Relaxed structures from a DFT study of the reaction SiCl3* → SiCl2* + Cl* (further dissociation; following Si2Cl6 → SiCl3* + SiCl3*; the grafted Si is bonded to one O of the surface; SiCl3 = trichlorosilyl) on bare monoclinic HfO2(-111)

They can include metastable forms and reference structures, such as a clean host or a free molecule. Learned potentials proposed many of the starting structures, and made any amorphous part.

A slab (Cl6Hf36O72Si2), relaxed in r2SCAN+rVV10 with the first 36 atoms held:
116
Lattice="11.8704 0 0 -4.9449 11.0328 0 0 0 25" pbc="T T F"
O 7.925 3.174 6
O 2.319 6.852 6
O -3.286 10.529 6
O 10.59 0.415 6.448
O 4.985 4.093 6.448
O -0.62 7.771 6.448
O 4.385 0.5 6.553
O -1.22 4.177 6.553
O 5.045 7.855 6.553
O 8.164 0.628 6.949
Hf 9.442 2.306 6.904
O 2.559 4.306 6.949
Hf 3.837 5.984 6.904
O -3.046 7.983 6.949
Hf -1.768 9.662 6.904
O 1.771 1.988 7.136
O 8.036 5.665 7.136
O 2.431 9.343 7.136
Hf 3.791 2.556 7.16
Hf -1.815 6.234 7.16
Hf 4.451 9.911 7.16
Hf 6.25 0.095 7.445
Hf 0.579 0.316 7.425
Hf 0.645 3.773 7.445
Hf 6.844 3.994 7.425
Hf 6.91 7.45 7.445
Hf 1.239 7.671 7.425
O 5.826 2.099 7.943
O 0.221 5.776 7.943
O 6.486 9.454 7.943
O -0.571 2.208 8.154
O 5.695 5.886 8.154
O 0.089 9.564 8.154
O 8.513 3.061 8.492
O 2.908 6.738 8.492
O -2.697 10.416 8.492
O 3.732 2.885 9.128
O -1.872 6.56 9.136
O 4.395 10.225 9.127
O 6.623 0.184 9.492
O 1.035 3.867 9.506
O 7.3 7.529 9.501
O 0.231 0.254 9.74
O 6.489 3.931 9.726
O 0.874 7.608 9.734
Hf 5.476 2.016 10.03
Hf -0.123 5.711 10.039
Hf 6.153 9.374 10.038
O 4.203 0.425 10.228
O -1.386 4.101 10.2
O 4.894 7.776 10.245
Hf -0.276 2.238 10.27
Hf 5.986 5.898 10.263
Hf 0.356 9.592 10.269
Hf 8.546 3.521 10.486
Hf 2.944 7.216 10.507
O -1.598 9.015 10.541
Hf -2.68 10.872 10.523
O 9.648 1.665 10.552
O 4.034 5.351 10.557
Hf 8.376 0.082 10.713
Hf 2.769 3.76 10.741
Hf -2.84 7.425 10.763
O 1.774 1.828 11.046
O 8.047 5.492 11.024
O 2.397 9.196 11.004
O 7.216 1.903 11.272
O 1.633 5.635 11.295
O -4.016 9.25 11.321
O 4.521 2.897 11.632
O 5.183 10.272 11.625
O -1.096 6.559 11.66
O -0.254 2.716 12.27
O 5.997 6.209 12.303
O 0.308 9.981 12.288
O 8.814 3.533 12.605
O 3.296 7.307 12.701
O -2.447 10.898 12.683
O 2.418 3.695 12.811
O -3.256 7.307 12.845
O 3.098 10.996 12.792
Hf 1.936 9.185 13.212
Hf 1.421 1.777 13.334
Hf 7.573 1.964 13.332
Hf 7.753 5.359 13.296
Hf 2.03 5.702 13.337
Hf -3.655 9.309 13.391
O 0.168 0.092 13.591
Hf 4.459 3.198 13.607
Hf 5.132 10.647 13.589
O 6.501 3.73 13.689
Hf -1.125 6.878 13.65
O 0.905 7.482 13.674
O 5.662 1.417 13.802
O 0.142 5.133 13.838
O 6.106 8.803 13.836
Hf -1.171 3.459 13.864
Hf 5.162 6.934 13.913
O -1.704 8.864 14.024
Hf -0.589 10.821 13.985
O 9.462 1.597 14.191
O 3.884 5.222 14.245
O 3.236 1.756 14.318
O -2.299 5.295 14.303
O 3.581 9.342 14.698
O 0.308 2.552 14.772
O 6.719 6.191 14.776
O -0.939 10.504 15.991
Cl -3.685 9.131 16.204
Si 3.725 9.32 16.296
Cl -0.847 7.39 16.508
Cl 4.427 7.431 16.736
Si -1.647 9.313 16.713
Cl 5.195 10.684 16.699
Cl 2.133 9.689 17.454
Cl -1.687 9.57 18.728

A slab (Cl6Hf36O72Si2), relaxed in r2SCAN+rVV10 with the first 36 atoms held:
116
Lattice="11.8704 0 0 -4.9449 11.0328 0 0 0 25" pbc="T T F"
O 7.924 3.174 6
O 2.319 6.852 6
O -3.286 10.529 6
O 10.59 0.416 6.448
O 4.985 4.093 6.448
O -0.62 7.771 6.448
O 4.385 0.5 6.553
O -1.22 4.177 6.553
O 5.045 7.855 6.553
O 8.164 0.628 6.949
Hf 9.442 2.306 6.904
O 2.559 4.306 6.949
Hf 3.837 5.984 6.904
O -3.046 7.983 6.949
Hf -1.768 9.662 6.904
O 1.771 1.988 7.136
O 8.036 5.665 7.136
O 2.431 9.343 7.136
Hf 3.79 2.556 7.16
Hf -1.815 6.234 7.16
Hf 4.451 9.911 7.16
Hf 6.25 0.095 7.445
Hf 0.579 0.316 7.425
Hf 0.645 3.773 7.445
Hf 6.844 3.994 7.425
Hf 6.91 7.45 7.445
Hf 1.239 7.671 7.425
O 5.826 2.098 7.943
O 0.221 5.776 7.943
O 6.486 9.454 7.943
O -0.571 2.208 8.154
O 5.695 5.886 8.154
O 0.09 9.564 8.154
O 8.513 3.06 8.492
O 2.908 6.738 8.492
O -2.697 10.416 8.492
O 3.735 2.877 9.133
O -1.865 6.589 9.132
O 4.391 10.25 9.124
O 6.635 0.177 9.502
O 1.035 3.857 9.495
O 7.299 7.533 9.502
O 0.224 0.266 9.729
O 6.495 3.943 9.739
O 0.892 7.625 9.733
Hf 5.491 2.02 10.033
Hf -0.123 5.708 10.03
Hf 6.143 9.385 10.058
O 4.214 0.428 10.231
O -1.395 4.118 10.172
O 4.879 7.773 10.199
Hf -0.283 2.246 10.269
Hf 5.986 5.923 10.289
Hf 0.367 9.606 10.28
Hf 8.539 3.551 10.495
Hf 2.947 7.183 10.47
Hf -2.691 10.875 10.499
O 9.649 1.69 10.58
O 4.034 5.335 10.551
O -1.558 9.032 10.574
Hf 8.405 0.095 10.74
Hf 2.766 3.747 10.739
Hf -2.844 7.452 10.754
O 1.759 1.824 11.048
O 8.04 5.532 11.041
O 2.434 9.177 11.038
O 7.223 1.922 11.279
O 1.617 5.594 11.276
O -3.979 9.278 11.282
O 4.526 2.887 11.648
O -1.08 6.571 11.645
O 5.141 10.234 11.621
O -0.25 2.799 12.259
O 5.98 6.333 12.307
O 0.428 10.063 12.325
O 8.81 3.582 12.608
O 3.237 7.235 12.592
O -2.36 10.898 12.642
O 8.019 0 12.84
O 2.431 3.685 12.821
O -3.169 7.377 12.856
Hf 2.187 9.043 13.165
Hf 1.371 1.796 13.32
Hf 7.595 2.005 13.33
Hf 7.692 5.449 13.326
Hf 2.017 5.671 13.333
O 0.187 0.128 13.43
Hf -3.616 9.351 13.421
Hf 4.465 3.225 13.614
Hf -1.109 6.907 13.609
O 0.923 7.49 13.636
O 6.481 3.769 13.656
O 6.314 8.801 13.696
Hf 5.105 10.618 13.68
Hf -0.635 10.855 13.821
O 5.686 1.426 13.87
Hf -1.204 3.493 13.861
O 0.123 5.165 13.866
Hf 5.112 7.138 13.946
O 9.464 1.651 14.191
O 3.869 5.261 14.233
O -1.578 8.944 14.153
O 3.248 1.685 14.264
O -2.311 5.36 14.303
O 3.88 9.016 14.268
O 0.299 2.578 14.757
O 6.659 6.262 14.768
O 1.125 9.92 14.833
Cl -3.735 9.617 16.077
Si 5.961 10.078 16.325
Si 1.219 10.154 16.403
Cl 4.34 0.003 16.807
Cl 7.633 0.426 16.895
Cl 5.268 8.127 16.863
Cl 1.413 8.448 17.456
Cl 11.006 0.014 18.155

A slab (Cl6Hf36O72Si2), relaxed in r2SCAN+rVV10 with the first 36 atoms held:
116
Lattice="11.8704 0 0 -4.9449 11.0328 0 0 0 25" pbc="T T F"
O 7.924 3.174 6
O 2.319 6.852 6
O -3.286 10.529 6
O 10.59 0.416 6.448
O 4.985 4.093 6.448
O -0.62 7.771 6.448
O 4.385 0.5 6.553
O -1.22 4.177 6.553
O 5.045 7.855 6.553
O 8.164 0.628 6.949
Hf 9.442 2.306 6.904
O 2.559 4.306 6.949
Hf 3.837 5.984 6.904
O -3.046 7.983 6.949
Hf -1.768 9.662 6.904
O 1.771 1.988 7.136
O 8.036 5.665 7.136
O 2.431 9.343 7.136
Hf 3.79 2.556 7.16
Hf -1.815 6.234 7.16
Hf 4.451 9.911 7.16
Hf 6.25 0.095 7.445
Hf 0.579 0.316 7.425
Hf 0.645 3.773 7.445
Hf 6.844 3.994 7.425
Hf 6.91 7.45 7.445
Hf 1.239 7.671 7.425
O 5.826 2.098 7.943
O 0.221 5.776 7.943
O 6.486 9.454 7.943
O -0.571 2.208 8.154
O 5.695 5.886 8.154
O 0.09 9.564 8.154
O 8.513 3.06 8.492
O 2.908 6.738 8.492
O -2.697 10.416 8.492
O 3.73 2.894 9.13
O -1.86 6.589 9.126
O 4.387 10.24 9.12
O 6.627 0.173 9.495
O 1.045 3.87 9.505
O 7.295 7.528 9.499
O 0.227 0.262 9.733
O 6.493 3.946 9.73
O 0.886 7.618 9.724
Hf 5.485 2.021 10.022
Hf -0.106 5.707 10.042
Hf 6.134 9.381 10.059
O 4.207 0.422 10.236
O -1.387 4.111 10.151
O 4.885 7.765 10.218
Hf -0.271 2.25 10.266
Hf 5.988 5.919 10.297
Hf 0.355 9.594 10.254
Hf 8.548 3.542 10.48
Hf 2.949 7.182 10.489
Hf -2.697 10.872 10.501
O 9.665 1.683 10.577
O 4.043 5.355 10.578
O -1.572 9.022 10.571
Hf 8.403 0.104 10.72
Hf -2.852 7.439 10.74
Hf 2.757 3.775 10.77
O 1.778 1.823 11.047
O 8.046 5.515 11.028
O 2.409 9.178 11.024
O 7.234 1.93 11.259
O 1.654 5.641 11.31
O -4.005 9.262 11.294
O 4.513 2.898 11.604
O -1.139 6.518 11.626
O 5.129 10.223 11.617
O -0.206 2.839 12.238
O 6.036 6.304 12.338
O 0.404 10.028 12.303
O 8.829 3.577 12.594
O -2.403 10.869 12.645
O 3.321 7.406 12.722
O 3.081 11.02 12.792
O 2.412 3.681 12.855
O -3.209 7.36 12.85
Hf 2.088 9.075 13.128
Hf 1.406 1.8 13.313
Hf 7.617 1.99 13.333
Hf 7.753 5.383 13.288
O 0.836 7.532 13.347
O 0.16 0.136 13.354
Hf -3.686 9.325 13.41
Hf 2.074 5.725 13.462
Hf 4.5 3.144 13.562
Hf -1.122 6.913 13.577
O 5.668 1.346 13.653
O 6.527 3.708 13.679
Hf 5.134 10.706 13.662
Hf -1.144 3.518 13.84
O 6.142 8.806 13.792
Hf -0.657 10.821 13.8
O 0.164 5.2 13.885
O 4.098 5.118 13.976
Hf 5.181 6.932 14.044
O 9.576 1.655 14.069
O -1.634 8.916 14.119
O 3.267 1.623 14.296
O -2.283 5.339 14.284
O 0.324 2.563 14.746
O 6.761 6.17 14.81
O 3.458 9.61 14.806
O 0.973 9.938 14.917
Cl 2.628 6.757 15.7
Si 2.301 10.172 15.809
Cl -3.611 9.919 16.008
Cl 7.47 1.198 16.121
Si 6.071 10.271 16.303
Cl 5.566 8.303 16.917
Cl 2.221 9.464 17.681
Cl 11.032 0.302 18.075

A slab (Cl6Hf36O72Si2), relaxed in r2SCAN+rVV10 with the first 36 atoms held:
116
Lattice="11.8704 0 0 -4.9449 11.0328 0 0 0 25" pbc="T T F"
O 7.924 3.174 6
O 2.319 6.852 6
O -3.286 10.529 6
O 10.59 0.416 6.448
O 4.985 4.093 6.448
O -0.62 7.771 6.448
O 4.385 0.5 6.553
O -1.22 4.177 6.553
O 5.045 7.855 6.553
O 8.164 0.628 6.949
Hf 9.442 2.306 6.904
O 2.559 4.306 6.949
Hf 3.837 5.984 6.904
O -3.046 7.983 6.949
Hf -1.768 9.662 6.904
O 1.771 1.988 7.136
O 8.036 5.665 7.136
O 2.431 9.343 7.136
Hf 3.79 2.556 7.16
Hf -1.815 6.234 7.16
Hf 4.451 9.911 7.16
Hf 6.25 0.095 7.445
Hf 0.579 0.316 7.425
Hf 0.645 3.773 7.445
Hf 6.844 3.994 7.425
Hf 6.91 7.45 7.445
Hf 1.239 7.671 7.425
O 5.826 2.098 7.943
O 0.221 5.776 7.943
O 6.486 9.454 7.943
O -0.571 2.208 8.154
O 5.695 5.886 8.154
O 0.09 9.564 8.154
O 8.513 3.06 8.492
O 2.908 6.738 8.492
O -2.697 10.416 8.492
O 3.739 2.904 9.129
O -1.859 6.606 9.119
O 4.392 10.269 9.119
O 6.641 0.18 9.499
O 1.042 3.852 9.493
O 7.293 7.529 9.495
O 0.235 0.274 9.729
O 6.497 3.948 9.73
O 0.891 7.641 9.734
Hf 5.5 2.035 10.027
Hf -0.104 5.701 10.033
Hf 6.134 9.381 10.049
O -1.387 4.107 10.143
O 4.211 0.43 10.191
O 4.866 7.781 10.181
Hf -0.275 2.247 10.267
Hf 5.978 5.935 10.294
Hf 0.373 9.619 10.283
Hf 8.543 3.555 10.489
Hf 2.926 7.192 10.49
Hf -2.681 10.88 10.484
O 9.664 1.693 10.609
O 4.038 5.354 10.568
O -1.537 9.031 10.636
Hf 8.403 0.103 10.736
Hf 2.759 3.786 10.744
Hf -2.85 7.436 10.729
O 1.801 1.83 11.045
O 8.028 5.524 11.036
O 2.416 9.206 11.073
O 7.232 1.93 11.295
O 1.621 5.612 11.27
O -3.977 9.272 11.256
O 4.535 2.908 11.618
O -1.158 6.483 11.605
O 5.135 10.219 11.605
O -0.168 2.823 12.252
O 6.007 6.408 12.303
O 0.468 10.272 12.339
O 8.909 3.606 12.604
O 3.271 7.27 12.612
O -2.367 10.889 12.64
O -3.18 7.367 12.841
O 8.061 0.05 12.855
O 2.438 3.731 12.851
O 0.81 7.591 13.247
Hf 2.209 9.075 13.209
O 0.21 0.169 13.302
Hf 1.462 1.805 13.27
Hf 7.69 5.465 13.321
Hf 7.796 2.033 13.36
Hf -3.653 9.347 13.372
Hf 4.489 3.381 13.544
O 6.496 3.69 13.5
Hf 2.041 5.769 13.455
Hf -1.121 6.882 13.546
O 6.35 8.82 13.739
Hf 5.163 10.65 13.654
Hf -0.717 10.662 13.832
Hf -1.1 3.525 13.863
O 0.133 5.216 13.854
Hf 5.085 7.169 13.965
O 3.596 1.641 14.106
O 4.039 5.238 14.057
O -1.605 8.897 14.125
O 9.623 1.681 14.172
O 3.953 9.087 14.237
O -2.31 5.35 14.301
O 0.437 2.593 14.726
O 6.635 6.229 14.764
O 1.138 9.99 14.837
O 6.595 1.483 14.941
Cl 2.372 6.867 15.683
Si 6.392 0.181 15.854
Cl -3.554 10.004 15.956
Si 6.097 10.326 16.297
Cl 4.546 0.333 16.78
Cl 5.621 8.397 16.993
Cl 2.879 10.893 17.215
Cl 11.184 0.452 18.004

A slab (Cl6Hf36O72Si2), relaxed in r2SCAN+rVV10 with the first 36 atoms held:
116
Lattice="11.8704 0 0 -4.9449 11.0328 0 0 0 25" pbc="T T F"
O 7.924 3.174 6
O 2.319 6.852 6
O -3.286 10.529 6
O 10.59 0.416 6.448
O 4.985 4.093 6.448
O -0.62 7.771 6.448
O 4.385 0.5 6.553
O -1.22 4.177 6.553
O 5.045 7.855 6.553
O 8.164 0.628 6.949
Hf 9.442 2.306 6.904
O 2.559 4.306 6.949
Hf 3.837 5.984 6.904
O -3.046 7.983 6.949
Hf -1.768 9.662 6.904
O 1.771 1.988 7.136
O 8.036 5.665 7.136
O 2.431 9.343 7.136
Hf 3.79 2.556 7.16
Hf -1.815 6.234 7.16
Hf 4.451 9.911 7.16
Hf 6.25 0.095 7.445
Hf 0.579 0.316 7.425
Hf 0.645 3.773 7.445
Hf 6.844 3.994 7.425
Hf 6.91 7.45 7.445
Hf 1.239 7.671 7.425
O 5.826 2.098 7.943
O 0.221 5.776 7.943
O 6.486 9.454 7.943
O -0.571 2.208 8.154
O 5.695 5.886 8.154
O 0.09 9.564 8.154
O 8.513 3.06 8.492
O 2.908 6.738 8.492
O -2.697 10.416 8.492
O 3.743 2.905 9.124
O -1.861 6.592 9.128
O 4.391 10.266 9.122
O 6.632 0.179 9.494
O 1.042 3.871 9.501
O 7.301 7.531 9.499
O 0.224 0.268 9.739
O 6.491 3.942 9.742
O 0.89 7.62 9.722
Hf 5.505 2.015 10.037
Hf -0.124 5.708 10.031
Hf 6.138 9.391 10.052
O 4.203 0.423 10.191
O -1.394 4.116 10.159
O 4.885 7.766 10.176
Hf 0.345 9.606 10.233
Hf -0.277 2.266 10.291
Hf 6.001 5.916 10.29
Hf 8.536 3.532 10.504
Hf 2.966 7.187 10.466
Hf -2.696 10.881 10.503
O 9.671 1.684 10.584
O 4.053 5.344 10.61
O -1.568 9.03 10.571
Hf 8.399 0.126 10.743
Hf 2.768 3.744 10.737
Hf -2.85 7.449 10.749
O 1.762 1.832 11.048
O 8.057 5.522 11.034
O 2.413 9.19 10.981
O 7.239 1.915 11.274
O 1.644 5.629 11.289
O -3.995 9.274 11.287
O 4.456 2.805 11.618
O -1.09 6.567 11.63
O 5.105 10.191 11.622
O -0.208 2.872 12.272
O 6.051 6.387 12.303
O 0.414 10.092 12.29
O 8.864 3.587 12.608
O -2.355 10.882 12.642
O 3.308 7.373 12.652
O 2.448 3.702 12.835
O -3.184 7.386 12.852
O 3.069 11.022 12.859
Hf 2.108 9.101 13.045
O 0.186 0.129 13.341
Hf 1.387 1.818 13.324
O 6.412 3.804 13.272
Hf 7.766 5.388 13.302
Hf 2.037 5.707 13.333
Hf 7.637 2.054 13.44
Hf -3.627 9.347 13.412
O 0.912 7.533 13.49
Hf 4.484 3.212 13.568
Hf -1.089 6.942 13.585
Hf 5.157 10.669 13.647
O 6.221 8.803 13.788
Hf -0.608 10.858 13.827
O 5.706 1.447 13.863
O 9.682 1.566 13.933
Hf -1.198 3.507 13.917
O 0.193 5.205 13.932
Hf 5.206 7.008 13.964
O -1.581 8.956 14.137
O 3.908 5.272 14.206
O -2.236 5.414 14.238
O 3.27 1.646 14.274
O 3.49 9.169 14.707
O 0.331 2.568 14.771
O 6.705 6.149 14.783
O 1.084 9.926 14.867
Cl 8.13 3.195 15.644
Si 2.315 9.487 15.827
Cl -3.635 9.825 16.009
Si 6.049 10.238 16.324
Cl 1.865 7.756 16.808
Cl 5.492 8.267 16.94
Cl 2.799 10.937 17.131
Cl 11.154 0.249 18.096

A slab (Cl6Hf36O72Si2), relaxed in r2SCAN+rVV10 with the first 36 atoms held:
116
Lattice="11.8704 0 0 -4.9449 11.0328 0 0 0 25" pbc="T T F"
O 7.924 3.174 6
O 2.319 6.852 6
O -3.286 10.529 6
O 10.59 0.416 6.448
O 4.985 4.093 6.448
O -0.62 7.771 6.448
O 4.385 0.5 6.553
O -1.22 4.177 6.553
O 5.045 7.855 6.553
O 8.164 0.628 6.949
Hf 9.442 2.306 6.904
O 2.559 4.306 6.949
Hf 3.837 5.984 6.904
O -3.046 7.983 6.949
Hf -1.768 9.662 6.904
O 1.771 1.988 7.136
O 8.036 5.665 7.136
O 2.431 9.343 7.136
Hf 3.79 2.556 7.16
Hf -1.815 6.234 7.16
Hf 4.451 9.911 7.16
Hf 6.25 0.095 7.445
Hf 0.579 0.316 7.425
Hf 0.645 3.773 7.445
Hf 6.844 3.994 7.425
Hf 6.91 7.45 7.445
Hf 1.239 7.671 7.425
O 5.826 2.098 7.943
O 0.221 5.776 7.943
O 6.486 9.454 7.943
O -0.571 2.208 8.154
O 5.695 5.886 8.154
O 0.09 9.564 8.154
O 8.513 3.06 8.492
O 2.908 6.738 8.492
O -2.697 10.416 8.492
O 3.732 2.899 9.133
O -1.86 6.59 9.121
O 4.385 10.232 9.123
O 6.628 0.17 9.497
O 1.045 3.864 9.504
O 7.291 7.529 9.497
O 0.23 0.263 9.733
O 6.493 3.941 9.73
O 0.887 7.62 9.721
Hf 5.481 2.023 10.027
Hf -0.102 5.706 10.043
Hf 6.131 9.38 10.061
O 4.206 0.425 10.23
O -1.383 4.108 10.162
O 4.885 7.764 10.238
Hf -0.269 2.248 10.265
Hf 5.993 5.915 10.29
Hf 0.356 9.594 10.251
Hf 8.551 3.534 10.477
Hf 2.946 7.17 10.491
Hf -2.696 10.875 10.5
O 9.661 1.678 10.561
O 4.048 5.354 10.58
O -1.573 9.028 10.569
Hf 8.403 0.101 10.724
Hf -2.85 7.442 10.732
Hf 2.756 3.779 10.777
O 8.057 5.51 11.015
O 2.414 9.167 11.031
O 1.784 1.828 11.051
O 7.233 1.923 11.266
O 1.655 5.637 11.295
O -4.007 9.264 11.295
O 4.515 2.904 11.617
O -1.145 6.529 11.611
O 5.141 10.241 11.624
O -0.217 2.791 12.242
O 6.045 6.279 12.327
O 0.401 10.047 12.294
O 8.835 3.561 12.593
O -2.415 10.875 12.644
O -3.205 7.354 12.841
O 3.313 7.39 12.776
O 3.08 11.011 12.801
O 2.425 3.695 12.868
Hf 2.074 9.071 13.125
Hf 1.402 1.802 13.319
Hf 7.612 1.981 13.339
Hf 7.774 5.368 13.271
O 0.818 7.536 13.321
O 0.167 0.126 13.429
Hf -3.681 9.319 13.41
Hf 2.06 5.727 13.506
Hf 4.496 3.161 13.579
Hf -1.13 6.907 13.564
O 5.663 1.357 13.675
O 6.527 3.709 13.672
Hf 5.13 10.693 13.671
Hf -1.15 3.514 13.836
O 0.125 5.18 13.773
O 6.135 8.795 13.76
Hf -0.663 10.828 13.793
Hf 5.221 6.918 14.03
O 9.568 1.638 14.085
O 4.087 5.143 14.07
O -1.648 8.929 14.115
O 3.264 1.628 14.299
O -2.284 5.333 14.289
O 0.329 2.584 14.75
O 6.806 6.163 14.791
O 3.414 9.553 14.806
O 0.942 9.932 14.913
Cl 2.195 6.53 15.823
Si 2.267 10.134 15.814
Cl 7.474 1.149 16.144
Cl -3.707 9.655 16.061
Si 5.995 10.064 16.302
Cl 5.355 8.053 16.733
Cl 2.175 9.395 17.671
Cl 5.975 10.924 18.18
